Relaxed structures from a DFT study of Cl substituting for Si at the coincidence interface of C54 TiSi2(001) with N-terminated wurtzite AlN(000-1)

They can include metastable forms and reference structures, such as a clean host or a free molecule. Learned potentials proposed many of the starting structures, and made any amorphous part.

A slab (Al36ClN36Si53Ti27, net moment 7.5 μB), relaxed in r2SCAN with the first 30 atoms held:
153
Lattice="9.5153 0 0 4.7153 8.2648 0 0 0 36.82" pbc="T T F"
N 11.582 5.033 13.535
N 3.676 2.253 13.556
N 5.257 5.02 13.551
N 8.428 5.037 13.63
N 9.986 7.765 13.648
N 6.824 7.767 13.685
N 6.841 2.275 13.767
N 10.032 2.282 13.76
N 13.161 7.754 13.779
Al 3.707 0.455 14.214
Al 2.186 3.245 14.186
Al 5.184 3.232 14.203
Al 3.673 5.826 14.19
Al 6.824 5.908 14.205
Al 10.04 5.924 14.163
Al 0.548 0.425 14.349
Al 6.831 0.414 14.312
Al 8.44 3.239 14.296
Si 3.765 4.089 16.39
Si 3.748 1.201 16.672
Si 6.241 5.48 16.676
Si 10.752 5.456 16.682
Si 6.358 0.007 16.789
Ti 6.246 2.646 16.754
Ti 10.914 2.659 16.809
Si 8.569 3.918 16.786
Ti 8.534 6.824 16.816
Ti 13.298 6.858 16.801
Si 6.066 8.249 16.817
Si 8.641 1.272 16.925
Cl 8.379 5.019 3.951
Al 8.43 5.027 6.108
N 6.868 0.434 6.532
N 8.438 3.195 6.525
N 6.841 5.94 6.533
N 10.015 5.945 6.53
N 0.52 0.435 6.566
N 3.699 0.434 6.559
N 2.099 3.19 6.575
N 5.265 3.186 6.581
N 3.666 5.945 6.568
Al 3.637 2.238 6.871
Al 6.867 2.231 6.896
Al 10.059 2.305 6.897
Al 11.636 5.002 6.874
Al 5.216 5.053 6.894
Al 13.129 7.746 6.867
Al 6.875 7.796 6.889
Al 9.99 7.818 6.869
N 10 2.243 8.836
N 6.858 2.271 8.832
N 5.272 5.004 8.837
N 11.58 5.032 8.85
N 6.792 7.773 8.829
N 10.015 7.768 8.836
N 13.182 7.805 8.836
N 3.706 2.277 8.851
N 8.424 5.01 8.913
Al 3.698 0.422 9.241
Al 2.086 3.186 9.236
Al 3.666 5.956 9.229
Al 6.875 0.431 9.298
Al 5.281 3.181 9.322
Al 8.436 3.191 9.315
Al 6.853 5.936 9.29
Al 9.995 5.939 9.284
Al 0.511 0.431 9.354
N 3.689 0.416 11.201
N 2.08 3.175 11.198
N 5.287 3.177 11.236
N 3.673 5.961 11.194
N 6.841 5.956 11.226
N 10.004 5.953 11.221
N 0.518 0.436 11.295
N 6.877 0.438 11.273
N 8.439 3.169 11.282
Al 3.676 2.255 11.649
Al 11.597 5.026 11.621
Al 5.257 5.03 11.658
Al 8.427 5.03 11.683
Al 6.832 7.775 11.74
Al 9.99 7.776 11.701
Al 6.854 2.266 11.767
Al 10.037 2.273 11.764
Al 13.169 7.764 11.765
Si 4.942 3.349 18.816
Ti 12.134 4.735 18.78
Ti 5.008 0.6 18.871
Si 2.696 1.997 18.873
Si 7.397 1.99 18.927
Si 9.737 3.335 18.928
Ti 7.374 4.736 18.894
Si 5.034 6.125 18.873
Si 9.793 6.128 18.886
Si 7.313 7.479 18.91
Si 12.085 7.476 18.919
Ti 9.78 0.597 19.031
Ti 2.629 0.613 21.033
Si 5.05 2.015 20.997
Si 2.586 3.357 20.986
Ti 5.008 4.717 21.013
Ti 9.746 4.748 21.037
Si 7.402 6.131 21.047
Si 12.172 6.094 21
Si 9.706 7.48 21.019
Ti 7.407 0.592 21.055
Si 9.79 2.021 21.089
Si 7.348 3.341 21.055
Si 4.957 7.432 21.087
Si 6.16 1.296 23.149
Ti 3.82 2.674 23.128
Si 10.982 4.039 23.133
Si 3.786 5.407 23.145
Ti 10.944 6.799 23.131
Si 8.582 8.189 23.138
Si 1.419 1.279 23.181
Ti 8.568 2.671 23.206
Si 6.225 4.076 23.19
Si 8.524 5.404 23.171
Ti 6.184 6.795 23.202
Si 13.346 8.196 23.185
Si 3.805 1.254 25.245
Si 10.953 5.385 25.218
Si 10.951 8.195 25.238
Ti 6.201 2.659 25.327
Ti 10.976 2.678 25.31
Si 3.869 4.072 25.264
Si 8.558 4.086 25.34
Ti 8.521 6.813 25.287
Ti 13.336 6.79 25.301
Si 6.174 8.233 25.337
Si 8.58 1.273 25.356
Si 6.147 5.39 25.385
Si 9.821 6.098 27.278
Ti 5.047 0.61 27.399
Si 2.767 1.88 27.395
Ti 12.126 4.65 27.414
Si 12.082 7.455 27.361
Si 7.425 1.948 27.497
Si 9.724 3.39 27.455
Si 4.984 3.471 27.462
Si 7.255 7.546 27.465
Ti 9.767 0.628 27.58
Ti 7.439 4.75 27.619
Si 4.938 6.082 27.577
Si 1.62 2.648 29.298
Si 8.572 6.859 29.314
Si 6.254 3.004 29.436
Si 12.801 6.389 29.381
Ti 6.874 0.396 29.476
Ti 10.3 5.027 29.456
Ti 8.692 2.577 29.653
Si 7.781 4.856 30.323
